Computed values

PW91 gives ZrWSe$_4$ (No. 7) an electronic DOS in a window of about ±0.4 eV centered on the Fermi energy of 0.506 states/eV per atom.
r2SCAN+rVV10 gives CrHf$_4$NbN$_6$ (No. 164) (uniaxial strain ∥ [0001]: +1.2%) an electronic DOS in a window of about ±0.4 eV centered on the Fermi energy of 0.292 states/eV per atom, a spin polarization P close to the Fermi level of -3.94 % and a largest local spin magnetic moment μ$_{spin}$ of 2.261 μ_B.
DFT (PBE) predicts that Mn$_2$FeNi$_9$ (No. 123) has an electronic DOS in a window of about ±0.4 eV centered on the Fermi energy of 0.863 states/eV per atom, a spin polarization P close to the Fermi level of -20.98 % and a largest local spin magnetic moment μ$_{spin}$ of 3.267 μ_B.
DFT (r2SCAN) gives HfZrN$_2$ (No. 38) an electronic DOS in a window of about ±0.4 eV centered on the Fermi energy of 0.235 states/eV per atom.
r2SCAN+rVV10 gives CoCu$_5$Sn$_6$ (No. 164) (uniaxial strain ∥ [1$\bar{1}$00]: +1%) an electronic DOS in a window of about ±0.4 eV centered on the Fermi energy of 0.426 states/eV per atom.
DFT (PBEsol) predicts that W$_2$MoCrC$_4$ (No. 25) (Pmm2 site ordering, fraction of unlike pairs = 22%) has an electronic DOS in a window of about ±0.4 eV centered on the Fermi energy of 0.232 states/eV per atom and an energy relative to the Pmm2 ordering with 44% unlike pairs of 0.069 meV per atom.
MS2 gives monoclinic MoTe$_2$ an electronic DOS in a window of about ±0.4 eV centered on the Fermi energy of 0.345 states/eV per atom.
DFT (r2SCAN) gives hP12-WB$_2$ (No. 194) ((10$\bar{1}$0)-plane biaxial strain: -2.4%) an electronic DOS in a window of about ±0.4 eV centered on the Fermi energy of 0.239 states/eV per atom, a strain energy per atom of 27.72 meV per atom and an average in-plane stress (tensile positive) of -20.71 GPa.
rev-vdW-DF2 gives AgAu3C8 (Amm2) an electronic DOS in a window of about ±0.4 eV centered on the Fermi energy of 0.404 states/eV per atom.
PBE+D3(BJ) predicts that Ta$_2$MoReS$_8$ (No. 8) ((100)-plane biaxial strain: -1.2%) (remark: doubtful) has an electronic DOS in a window of about ±0.4 eV centered on the Fermi energy of 0.251 states/eV per atom.
PBE+D3(BJ) predicts that NbWMo2S8 (Cm) (at 3 GPa) (remark: doubtful) has an electronic DOS in a window of about ±0.4 eV centered on the Fermi energy of 0.238 states/eV per atom.
DFT (PBEsol) predicts that spinel-type Fe$_2$AlO$_4$ ((111)-plane biaxial strain: -0.75%) has an electronic DOS in a window of about ±0.4 eV centered on the Fermi energy of 0.462 states/eV per atom, a spin polarization P close to the Fermi level of -62.07 %, a largest local spin magnetic moment μ$_{spin}$ of 3.838 μ_B, a strain energy per atom of 1.212 meV per atom and an average in-plane stress (tensile positive) of -2.365 GPa.